DFT results

We ran r²SCAN on SnAs₂O₇ (P6₃/m, hexagonal) and found that its average electron effective mass is 0.44 m_e.
We ran PBEsol on CaSc2O4 (Fd-3m) and found that its average electron effective mass is 0.84 m_e.
When CaF₂ (calcium fluoride) (Fm3̄m, cubic) is calculated with GLLB-SC, the average electron effective mass is 0.62 m_e.
When C₆H₂₂F₄N₂Sn (P1̄, triclinic) is calculated with rVV10, the average electron effective mass is 0.84 m_e.
We ran HSE06 on KHSe (P21/m) (remark: doubtful: it relaxed to a cell whose proportions differ from the given one's by over 8%) and found that its average electron effective mass is 0.35 m_e.
We ran r²SCAN on Sr2Zr3O8 (C2/m) (at 4 GPa) and found that its average electron effective mass is 1.25 m_e.
When n-butane (C₄H₁₀) is calculated with rVV10 (remark: doubtful), the average electron effective mass is 1.93 m_e.
We ran TASK on AuCuCs₂Cl₂Br₄ (I4/mmm, tetragonal) (-3% uniaxial strain along [100]) and found that its average electron effective mass is 0.34 m_e.
When CdAt₂ (R3̄m, rhombohedral) is calculated with rVV10, the average electron effective mass is 0.10 m_e.
When Sc₄CdSb₄Se (R3m, rhombohedral) is calculated with mBEEF (remark: doubtful), the average electron effective mass is 0.46 m_e.
We ran PBEsol on Zn₄CdS₂Se₃ (R3m, rhombohedral) (-2.4% biaxial strain in the (0001) plane) and found that its average electron effective mass is 0.11 m_e.
We ran HSE06+D3 on alpha-bismuth telluride (+1.6% uniaxial strain along [0001]) and found that its average electron effective mass is 0.12 m_e. As measured, unstrained Bi2Te3 (tetradymite, R-3m) has an electron mass of 0.58 m_e (density-of-states).
We ran PBEsol on Mg4ZnCdO6 (C2) (-1% uniaxial strain along [010]) and found that its average electron effective mass is 0.28 m_e.
When Rb₂TeO₂F₄ (I4/m, tetragonal) is calculated with r²SCAN, the average electron effective mass is 0.90 m_e.
We ran r²SCAN on AuPbSeF (P4/nmm) (on the lattice of AgPbSeF) and found that its average electron effective mass is 0.39 m_e.
When Zn3Se2Te (I-4m2) (+2% uniaxial strain along [100]) is calculated with WC+SOC, the average electron effective mass is 0.07 m_e.
When TiHf₃O₈ (P4̄m2, tetragonal) (on the lattice of Hf3ZrO8) is calculated with SCAN, the average electron effective mass is 1.40 m_e.
We ran r²SCAN on SnCl₃Br (Pmn2₁, orthorhombic) (at 1 GPa) and found that its average electron effective mass is 0.77 m_e.
When CsZn2I5 (C2) is calculated with SCAN, the average electron effective mass is 0.41 m_e.
When In₂MgSe₂S₂ (C2, monoclinic) is calculated with r²SCAN, the average electron effective mass is 0.20 m_e.
We ran TASK on Fr4AuBr3 (Cmmm) and found that its average electron effective mass is 0.69 m_e.
When Xe (xenon) (Fm3̄m, cubic) is calculated with HSE06+D3, the average electron effective mass is 0.45 m_e.
When Ge₂H₇N₃O₂ (P1̄, triclinic) is calculated with TASK, the average electron effective mass is 2.69 m_e.
We ran r2SCAN+D4 on C₂H₆Hg₂O₆Te₂ (C2/c, monoclinic) (at 6 GPa) and found that its average electron effective mass is 0.66 m_e.